rVV10 gives C10H10Cl4N2Pt (C2/m) (at 1.5 GPa) a calculated smallest valence-to-conduction band gap at the same k-point of 0.844 eV.
LDA gives ordered Ba0.8Ca0.2O (I4/m) a calculated smallest valence-to-conduction band gap at the same k-point of 2.031 eV.
r2SCAN predicts that Na2ScTiS4 (P2/m) has a spin polarization near the Fermi level of 99.57 % and a largest on-site spin moment of 0.800 μB.
r2SCAN predicts that Ag2LaSbTe3S (Pm) has a calculated band gap of 0.0 eV.
PBEsol predicts that MgSiO3 post-perovskite (Cmcm) (under 3 GPa pressure) has a reflectivity at 589 nm of 9.067 %, a n at 589 nm of 1.862, an imaginary refractive index (589 nm) of 0.000, a n at 193 nm of 2.090 and an imaginary refractive index (193 nm) of 0.150. Measurements on MgSiO3 (enstatite (orthorhombic)) at ambient pressure find a refractive index of 1.65 (at 589 nm, single value).
DSH gives high tridymite (SiO2) ([1-100]–[0001] shear strain: +3.6%) a calculated band gap of 10.5 eV. Experimentally, unstrained SiO2 (quartz, P3121) has a band gap of 9.0 eV (approximate).
r²SCAN+D3(BJ) predicts that In5GaSe6 (Cm) (-1% isotropic strain within the (001) plane) has a strain energy E_s of 1.680 meV atom⁻¹ and an average in-plane stress (tensile positive) of -0.919 GPa.
r2SCAN gives CoNi2CuSn4 (P3m1) (+2.25% shear strain between [0001] and [11-20]) a density of states N(E) averaged over approximately E_F ± 0.2 eV of 0.554 states/eV per atom, a strain energy E_s of 2.007 meV atom⁻¹ and a stress in shear of 1.653 GPa.